crystal & case & functional & remark & d_min(Si–Mo), adsorbate Si to surface Mo [Å] & minimum Si(ads)-Si(surf) bond distance [Å] & d_min(H–Mo), adsorbate H to surface Mo [Å] & longest Si-H bond length in the adsorbate [Å] \\
\hline
SiH3/Mo3Si(110) (Si termination, N(CH3)2 precoverage 3.7 nm⁻²) & in-plane cell area 1.35 nm² & rev-vdW-DF2 & the layer rearranges into a higher form than its reference, and a lower one may exist; the search may have missed a lower arrangement of the layer & 2.55 & 2.74 & 1.85 & 1.67 \\